DFT results

r2SCAN0 gives monoclinic Mg2Ge2PSb2As [C2] (remark: doubtful: it includes the strain energy of another functional's geometry) an alloy formation enthalpy from the C2 parent compounds Mg2Ge2PAs3 and Mg2Ge2PSb3 of 24.32 meV/atom.